Calculated properties

[LDA] BaCaF2Cl2 (P4mm), -1.6% uniaxial strain along [001] (remark: without LO-TO splitting): highest zone-center phonon frequency = 323 cm-1
[r²SCAN] VAsBr (Cmmm), at 1 gigapascals: net magnetic moment = 0.09 μB/atom
[rVV10] TlSe-type In0.5Ga0.5Se (I4/mcm), biaxial ε∥ = -4.5%, (100) plane: calculated band gap = 0.00 eV
[LDA (VWN)+SOC] WPtSe4, free-standing 2D crystal: density of states within about 0.2 eV of the Fermi level = 0.519 states/eV per atom
[LDA] InAlAsSb (P3m1): volume = 27.8 Å³/atom
[PBE] Ni4MnFe3 (I4/mmm) (remark: doubtful): density of states within about 0.2 eV of the Fermi level = 0.884 states/eV per atom, spin polarisation near the Fermi level = -41.77 %
[optB86b-vdW] Na4VSiF12 (R-3m): net magnetic moment = 0.06 μB/atom
[GFN1-xTB (tight binding)] ordered In0.5Ga1.5O3 (R32): volume = 11.1 Å³/atom
[WC] ScNi6AsP3 (P-6m2), -2.4% uniaxial strain along [0001]: volume = 12.1 Å³/atom
[PBEsol] KTlI2 (P-3m1) (remark: without LO-TO splitting): highest zone-center phonon frequency = 116 cm-1
[HSE06] HfVO4 (P21), spin-paired calculation (remark: doubtful: the k-points may have missed a band edge, or a crossing of bands): calculated band gap = 0.46 eV
[PBE] ordered Sn0.5Ge0.5S0.5Te0.5 (Cm): lattice constant a = 7.602 Å, lattice constant b = 4.187 Å, lattice constant c = 7.190 Å, density = 5.356 g/cm³, mean distance to the nearest neighbour = 2.671 Å, β of the conventional cell = 108.0 °